Calculated properties

crystal  symmetry  system  functional  remark  result
Sc4Pd2Ag  -  film with its surfaces parallel to the (0001) planes, about 15 Å thick (on the ordered crystal's own axes), with Lu for the outermost Sc  DFT (PBEsol)  -  density of states within about 0.2 eV of the Fermi energy 0.893 states/eV per atom
monoclinic Pd5AuIn6(001)  P2/m  14.0 Å film  HSEsol  -  density of states within about 0.2 eV of the Fermi energy 0.277 states/eV per atom
orthorhombic SrPtAuAl5  Imm2  -  HSE06 hybrid DFT  -  density of states within about 0.2 eV of the Fermi energy 0.220 states/eV per atom
tetragonal Sc3BiTe2(110)  I4/mmm  5.8 Å film  DFT (PBEsol)  -  density of states within about 0.2 eV of the Fermi energy 0.785 states/eV per atom
Pt2PdTe6  -  film with its surfaces parallel to the (11-20) planes, about 10 Å thick ({10-10} on the underlying hexagonal axes), with Se for the outermost Te  v2-sregTM  -  density of states within about 0.2 eV of the Fermi energy 0.467 states/eV per atom
tetragonal SrMgPt2Sn(100)  I-4m2  4.3 Å film  r²SCAN+D3(BJ)+SOC  doubtful  density of states within about 0.2 eV of the Fermi energy 0.652 states/eV per atom
monoclinic Ta4W3(010)  Cm  8.0 Å film  DFT (PBEsol)  -  density of states within about 0.2 eV of the Fermi energy 0.899 states/eV per atom
triiron aluminide (Fe3Al)  -  film with its surfaces parallel to the (10-10) planes, about 9 Å thick ({10-10} on the underlying hexagonal axes), with Mn for the outermost Fe  DFT (PBEsol)  -  density of states within about 0.2 eV of the Fermi energy 1.013 states/eV per atom; spin polarization ratio near the Fermi energy -9.78 %; largest atomic spin magnetic moment 1.849 μB
rhombohedral palladium monotelluride (PdTe)  R3m  (11-20) surface plane, 22.1 Å film  r2SCAN meta-GGA  -  density of states within about 0.2 eV of the Fermi energy 0.382 states/eV per atom
tetragonal Y2ScGe2  P4/mbm  -  DFT (PBEsol)  -  density of states within about 0.2 eV of the Fermi energy 0.769 states/eV per atom
tetragonal Ba3MgAg2(110)  P4/mmm  11.4 Å film  r²SCAN+SOC  -  density of states within about 0.2 eV of the Fermi energy 1.098 states/eV per atom
Y4Al2O  -  (100) film, about 11 Å thick (on the ordered crystal's own axes), with Er for the outermost Y  DFT (PBEsol)  -  density of states within about 0.2 eV of the Fermi energy 1.478 states/eV per atom; spin polarization ratio near the Fermi energy -54.31 %; largest atomic spin magnetic moment 2.404 μB
rhombohedral LiSnS2  R-3m  -  r2SCAN meta-GGA  -  density of states within about 0.2 eV of the Fermi energy 0.354 states/eV per atom; mean carrier speed at the Fermi energy 4.918 10⁵ m/s
Zr3VS8  R-3m  sheet, 2 layers  DFT-LDA  -  density of states within about 0.2 eV of the Fermi energy 0.388 states/eV per atom; spin polarization ratio near the Fermi energy 97.90 %; largest atomic spin magnetic moment 1.169 μB
MgZr2  C2/m  (10-11) surface, 10.9 Å film  MGGAC  -  density of states within about 0.2 eV of the Fermi energy 0.885 states/eV per atom
tetragonal PdZn3  I4/mmm  -  r²SCAN-L  -  density of states within about 0.2 eV of the Fermi energy 0.222 states/eV per atom; mean carrier speed at the Fermi energy 10.60 10⁵ m/s
hexagonal close-packed elemental barium(10-10)  -  11.3 Å film  DFT (PBEsol)  -  density of states within about 0.2 eV of the Fermi energy 1.719 states/eV per atom
trigonal Pd2Te2SeS  P3m1  ultrathin sheet, 2 layers  HSE06+D3(BJ)  -  density of states within about 0.2 eV of the Fermi energy 0.343 states/eV per atom
monoclinic Y4CuIn(010)  P21/m  10.4 Å film  r2SCAN meta-GGA  -  density of states within about 0.2 eV of the Fermi energy 1.082 states/eV per atom
YSc2Al  P4mm  (110) surface, 7.0 Å film  BEEF-vdW  -  density of states within about 0.2 eV of the Fermi energy 1.590 states/eV per atom
tetragonal IrPd2Zn5(100)  I4/mmm  5.8 Å film  r2SCAN meta-GGA  doubtful  density of states within about 0.2 eV of the Fermi energy 0.331 states/eV per atom
CaRuSn  -  film with its surfaces parallel to the (100) planes, about 9 Å thick (on the ordered crystal's own axes), with Cd for the outermost Ca  DFT-LDA  doubtful: a label or description may not fit the structure that was computed  density of states within about 0.2 eV of the Fermi energy 0.865 states/eV per atom
Ca4Pt3  R-3m  (10-11) surface, 12.4 Å film  HSE06 hybrid DFT  -  density of states within about 0.2 eV of the Fermi energy 0.374 states/eV per atom
monoclinic VPt4Pd2(110)  C2/m  10.5 Å film  r2SCAN meta-GGA  -  density of states within about 0.2 eV of the Fermi energy 0.817 states/eV per atom
trigonal RuRh(10-10)  P-3m1  9.3 Å film  r2SCAN meta-GGA  -  density of states within about 0.2 eV of the Fermi energy 1.341 states/eV per atom
full-Heusler MnCo2Al(110)  -  4.0 Å film  BEEF-vdW  -  density of states within about 0.2 eV of the Fermi energy 1.271 states/eV per atom; spin polarization ratio near the Fermi energy 3.27 %; largest atomic spin magnetic moment 2.792 μB
tetragonal BaRhPdSb2(100)  P4/nmm  7.0 Å film  HISS  -  density of states within about 0.2 eV of the Fermi energy 0.631 states/eV per atom
tetragonal CaZn2Al2(110)  P4/nmm  6.2 Å film  DFT (PBEsol)  doubtful  density of states within about 0.2 eV of the Fermi energy 0.536 states/eV per atom
orthorhombic SrZn2Al5(010)  Immm  14.6 Å film  r²SCAN+D4  -  density of states within about 0.2 eV of the Fermi energy 0.348 states/eV per atom
TiRhPtZn  I-4m2  -  HSE06 hybrid DFT  -  density of states within about 0.2 eV of the Fermi energy 0.275 states/eV per atom; mean carrier speed at the Fermi energy 7.331 10⁵ m/s
orthorhombic Mg2Ag3In(010)  Cmmm  13.9 Å film  r2SCAN meta-GGA  -  density of states within about 0.2 eV of the Fermi energy 0.311 states/eV per atom
orthorhombic MnFeB2(010)  Amm2  8.7 Å film  DFT-LDA  -  density of states within about 0.2 eV of the Fermi energy 0.563 states/eV per atom; spin polarization ratio near the Fermi energy -23.15 %; largest atomic spin magnetic moment 3.463 μB